B-Nb<sub>2</sub>O<sub>5</sub>, F replacing O, Wyckoff position 8f, coordinated by 2 Nb at 1.94 Å on average | r²SCAN with HSE06 band edges + a polaron self-interaction correction (remark: such peaks were too low in GaN; this method missed its lab check on levels) | emission peak if radiative (hole capture at charge 0) 3.03 eV
monoclinic ScAl<sub>7</sub>N<sub>8</sub> in Cm, Ru replacing Al, ordered-alloy cell, site 2a, N coordination number 4, mean interatomic distance to these N atoms 1.91 Å | r²SCAN with HSE06 band edges (remark: such peaks were too low in GaN) | emission peak if radiative (hole capture at charge 0) 2.00 eV